DFT results

hybrid DFT (HSE06) gives C at an interstitial site in cubic GaAs (charge +1, spin 1/2, about C2v symmetry, nucleus: As with 4 Ga at 2.36 to 2.48 Å, 3.53 Å from the atom with the most spin, mean of 2 alike) (remark: the isotropic part lacks core polarization; in a test radical the isotropic part was over 25% off the all-electron value) a ⁷⁵As A-tensor principal value closest to zero of 27.4 MHz, a ⁷⁵As A-tensor principal value (second largest in magnitude) of 27.5 MHz and a ⁷⁵As hyperfine principal component A$_{zz}$ (largest in magnitude) of 57.5 MHz. hybrid DFT (HSE06) predicts that As at the Ga position in wurtzite GaN (charge +1, spin 1/2, about C3v symmetry, nucleus: As with 4 N at 1.91 to 2.16 Å, part of the defect, 2.16 Å from the atom with the most spin) (remark: this charge is never the stable one; the isotropic part lacks core polarization; in a test radical the isotropic part was over 25% off the all-electron value) has a ⁷⁵As A-tensor principal value closest to zero of 4355 MHz, a ⁷⁵As A-tensor principal value (second largest in magnitude) of 4355 MHz and a ⁷⁵As hyperfine principal component A$_{zz}$ (largest in magnitude) of 4409 MHz. hybrid DFT (HSE06) gives As on Si's site next to F on O's site in alpha-quartz SiO2 (space group P3221) (charge +1, spin 1/2, about C1 symmetry, nucleus: As with 3 O at 1.69 to 1.72 Å, part of the defect and with the most spin) (remark: this charge is never the stable one; the isotropic part lacks core polarization; in a test radical the isotropic part was over 25% off the all-electron value) a ⁷⁵As A-tensor principal value closest to zero of 3270 MHz, a ⁷⁵As A-tensor principal value (second largest in magnitude) of 3274 MHz and a ⁷⁵As hyperfine principal component A$_{zz}$ (largest in magnitude) of 3679 MHz. hybrid DFT (HSE06) gives As at the N position in wurtzite AlN (space group P6$_{3}$mc, No. 186) (charge +1, spin 1/2, about C3v symmetry, nucleus: As with 4 Al at 2.27 to 2.47 Å, part of the defect and with the most spin) (remark: the isotropic part lacks core polarization; in a test radical the isotropic part was over 25% off the all-electron value) a ⁷⁵As A-tensor principal value closest to zero of -213 MHz, a ⁷⁵As A-tensor principal value (second largest in magnitude) of -213 MHz and a ⁷⁵As hyperfine principal component A$_{zz}$ (largest in magnitude) of 403 MHz. hybrid DFT (HSE06) gives As at the O position in m-ZrO$_{2}$ (charge 0, spin 1/2, on the O site with 3 Zr at a mean 2.09 Å, about C1 symmetry, nucleus: As with 4 Zr at 2.49 to 2.83 Å and 3 O at 2.60 to 2.81 Å, part of the defect and with the most spin) (remark: this charge is never the stable one; the isotropic part lacks core polarization; in a test radical the isotropic part was over 25% off the all-electron value) a ⁷⁵As A-tensor principal value closest to zero of -197 MHz, a ⁷⁵As A-tensor principal value (second largest in magnitude) of -202 MHz and a ⁷⁵As hyperfine principal component A$_{zz}$ (largest in magnitude) of 468 MHz. hybrid DFT (HSE06) gives As at the N position in β-Si$_{3}$N$_{4}$ (charge +1, spin 1/2, on the N site with 3 Si at a mean 1.73 Å, about C3h symmetry, nucleus: As with 3 Si at 2.18 Å, part of the defect and with the most spin) (remark: this charge is never the stable one; the isotropic part lacks core polarization; in a test radical the isotropic part was over 25% off the all-electron value) a ⁷⁵As A-tensor principal value closest to zero of -110 MHz, a ⁷⁵As A-tensor principal value (second largest in magnitude) of -110 MHz and a ⁷⁵As hyperfine principal component A$_{zz}$ (largest in magnitude) of 657 MHz.